First-principles data

Crystal, System, Functional, Remark, Result
hydrogen-terminated silicon (110) surface with a single hydrogen atom on every outermost silicon atom, "ordered monolayer of the alkene C8H8 (Si-H* + R-CH=CH2 → Si-CH2CH2R*, R = phenyl), 3.19 molecules/nm², 2 per cell", r2SCAN+rVV10 on rev-vdW-DF2 geometries, this kind of calculation missed its lab check; such changes were mostly too negative, coating-induced work function change Δφ from the vacuum level shift under flat-band conditions -0.27 eV
clean Pt(111) single-crystal surface, "ordered monolayer of the alcohol C4H10O (R-OH → RO* + ½ H2, R = butyl), 3.75 molecules/nm², 1 per cell", rev-vdW-DF2, this kind of calculation missed its lab check; such changes were mostly too negative, work function change upon coating -1.03 eV
uncovered (110) surface of SnO2 with the rutile structure, "ordered monolayer of the thiol C11H25NS (R-SH → RS* + H*, R = 11-aminoundecyl, H* on a surface anion), 4.66 molecules/nm², 2 per cell", r2SCAN+rVV10 on rev-vdW-DF2 geometries, "this kind of calculation missed its lab check; sensitive to the slab's thickness; such changes were mostly too negative; may be far off, as the layer closes the slab's gap", coating-induced work function change Δφ from the vacuum level shift under flat-band conditions -2.47 eV
clean Ru(0001) single-crystal surface, "ordered monolayer of the thiol C18H38S (R-SH → RS* + ½ H2, R = octadecyl), 4.54 molecules/nm², 2 per cell", r2SCAN+rVV10 on rev-vdW-DF2 geometries, this kind of calculation missed its lab check; such changes were mostly too negative, work function change upon coating -1.94 eV
clean TiN(100) surface, "ordered monolayer of the sulfonic acid C8H18O3S (R-SO3H → RSO3* + ½ H2, R = octyl), 3.74 molecules/nm², 1 per cell", optB88-vdW on rev-vdW-DF2 geometries, this kind of calculation missed its lab check; such changes were mostly too negative; noisy by about 0.05 eV, work function change upon coating 1.12 eV
clean Cu(110) single-crystal surface, "ordered monolayer of the amine C8H19N (R-NH2 → RNH2*, R = octyl), 4.46 molecules/nm², 2 per cell", rev-vdW-DF2, this kind of calculation missed its lab check; such changes were mostly too negative; a thicker slab binds a little more weakly, work function change upon coating -2.56 eV
bare hexagonal La2O3(0001), "ordered monolayer of the phosphonic acid C10H6F17O3P (R-PO(OH)2 → RPO3H* + H*, R = 1H,1H,2H,2H-perfluorodecyl, H* on a surface anion), 2.99 molecules/nm², 2 per cell", optB88-vdW on rev-vdW-DF2 geometries, "this kind of calculation missed its lab check; such changes were mostly too negative; protons moved, so the layer isn't quite the equation's product; includes a rearrangement of the surface", coating-induced work function change Δφ from the vacuum level shift under flat-band conditions 1.21 eV
bare Ag(111), "ordered monolayer of the sulfonic acid C12H26O3S (R-SO3H → RSO3* + ½ H2, R = dodecyl), 4.63 molecules per nm², 1 per cell", optB88-vdW on rev-vdW-DF2 geometries, this kind of calculation missed its lab check; such changes were mostly too negative; noisy by about 0.05 eV, work function change upon coating -1.12 eV
clean Rh(111) single-crystal surface, "ordered monolayer of the alkyne C14H26 (R-C≡CH → RCC* + ½ H2, R = dodecyl), 4.02 molecules/nm², 1 per cell", BEEF-vdW on rev-vdW-DF2 geometries, this kind of calculation missed its lab check; such changes were mostly too negative, work function change upon coating -1.34 eV
adsorbate-free β-phase Ga2O3(010), "ordered monolayer of the sulfonic acid C12H26O3S (R-SO3H → RSO3* + H*, R = dodecyl, H* on a surface anion), 4.37 molecules/nm², 3 per cell", optB88-vdW on rev-vdW-DF2 geometries, this kind of calculation missed its lab check; such changes were mostly too negative, coating-induced work function change Δφ from the vacuum level shift under flat-band conditions -1.25 eV
clean Mo(110) single-crystal surface, "ordered monolayer of the sulfonic acid C10H5F17O3S (R-SO3H → RSO3* + ½ H2, R = 1H,1H,2H,2H-perfluorodecyl), 2.86 molecules/nm², 1 per cell", rev-vdW-DF2, this kind of calculation missed its lab check; such changes were mostly too negative, work function change upon coating -1.58 eV
clean Co(0001) single-crystal surface, "ordered monolayer of the thiol C6H5F9S (R-SH → RS* + ½ H2, R = 1H,1H,2H,2H-perfluorohexyl), 2.72 molecules/nm², 1 per cell", rev-vdW-DF2, this kind of calculation missed its lab check; such changes were mostly too negative, work function change upon coating -0.84 eV
uncoated wurtzite-phase ZnO (10-10), "ordered monolayer of the carboxylic acid C13H10O2 (R-COOH → RCOO* + H*, R = biphenyl-4-yl, H* on a surface anion), 3.98 molecules/nm², 2 per cell", optB88-vdW on rev-vdW-DF2 geometries, this kind of calculation missed its lab check; such changes were mostly too negative, coating-induced work function change Δφ from the vacuum level shift under flat-band conditions -1.29 eV
uncovered (110) surface of TiO2 with the rutile structure, "ordered monolayer of the amine C6H7N (R-NH2 → RNH2*, R = phenyl), 5.23 molecules/nm², 2 per cell", r2SCAN+rVV10 on rev-vdW-DF2 geometries, this kind of calculation missed its lab check; sensitive to the slab's thickness; such changes were mostly too negative; not every molecule is bonded to the surface, coating-induced work function change Δφ from the vacuum level shift under flat-band conditions -0.64 eV
bare NiAl(110), "ordered monolayer of the phosphonic acid C6H7O3P (R-PO(OH)2 → RPO3* + H2, R = phenyl), 4.33 molecules per nm², 2 per cell", optB88-vdW on rev-vdW-DF2 geometries, this kind of calculation missed its lab check; such changes were mostly too negative; noisy by about 0.05 eV, work function change upon coating -2.12 eV
theta-TaN(0001) terminated by Ta, "ordered monolayer of the amine C6H7N (R-NH2 → RNH2*, R = phenyl), 3.36 molecules/nm², 1 per cell", rev-vdW-DF2, "this kind of calculation missed its lab check; such changes were mostly too negative; a ring has leant over, and binds through its carbons", work function change upon coating -2.58 eV
clean Ni(111) single-crystal surface, "ordered monolayer of the phosphonic acid C2H7O3P (R-PO(OH)2 → RPO3H* + ½ H2, R = ethyl), 4.81 molecules/nm², 1 per cell", r2SCAN+rVV10 on rev-vdW-DF2 geometries, this kind of calculation missed its lab check; such changes were mostly too negative, work function change upon coating -1.19 eV
clean Au(111) single-crystal surface, "ordered monolayer of the thiol C6H5F9S (R-SH → RS* + ½ H2, R = 1H,1H,2H,2H-perfluorohexyl), 3.43 molecules/nm², 1 per cell", BEEF-vdW on rev-vdW-DF2 geometries, this kind of calculation missed its lab check; without the metal adatoms that real thiolates bind; such changes were mostly too negative; without the herringbone reconstruction, work function change upon coating 0.42 eV
clean MgO(100) surface, "ordered monolayer of the sulfonic acid C4H10O3S (R-SO3H → RSO3* + H*, R = butyl, H* on a surface anion), 3.25 molecules/nm², 2 per cell", BEEF-vdW on rev-vdW-DF2 geometries, this kind of calculation missed its lab check; such changes were mostly too negative, coating-induced work function change Δφ from the vacuum level shift under flat-band conditions 1.39 eV
clean α-Al2O3(1-102) surface, "ordered monolayer of the sulfonic acid C18H38O3S (R-SO3H → RSO3* + H*, R = octadecyl, H* on a surface anion), 4.11 molecules/nm², 1 per cell", BEEF-vdW on rev-vdW-DF2 geometries, this kind of calculation missed its lab check; such changes were mostly too negative, coating-induced work function change Δφ from the vacuum level shift under flat-band conditions -1.06 eV
"bare tetragonal SrTiO3(001), SrO-ended", "ordered monolayer of the alcohol C8H18O (R-OH → RO* + H*, R = octyl, H* on a surface anion), 3.3 molecules/nm², 1 per cell", rev-vdW-DF2, this kind of calculation missed its lab check; such changes were mostly too negative, coating-induced work function change Δφ from the vacuum level shift under flat-band conditions 1.33 eV
bare (001) surface of the monoclinic polymorph of ZrO2, "ordered monolayer of the sulfonic acid C4H10O3S (R-SO3H → RSO3* + H*, R = butyl, H* on a surface anion), 3.73 molecules/nm², 1 per cell", optB88-vdW on rev-vdW-DF2 geometries, this kind of calculation missed its lab check; such changes were mostly too negative; the surface may rebuild to a lower form, coating-induced work function change Δφ from the vacuum level shift under flat-band conditions -0.88 eV
clean Ir(111) single-crystal surface, "ordered monolayer of C6H6O (R-OH → RO* + ½ H2, R = phenyl), 3.93 molecules/nm², 2 per cell", r2SCAN+rVV10 on rev-vdW-DF2 geometries, "this kind of calculation missed its lab check; such changes were mostly too negative; a ring has leant over, and binds through its carbons", work function change upon coating -1.21 eV
clean AlN(10-10) surface, "ordered monolayer of the alcohol C12H26O (R-OH → RO* + H*, R = dodecyl, H* on a surface anion), 3.24 molecules/nm², 1 per cell", BEEF-vdW on rev-vdW-DF2 geometries, this kind of calculation missed its lab check; such changes were mostly too negative, coating-induced work function change Δφ from the vacuum level shift under flat-band conditions 0.09 eV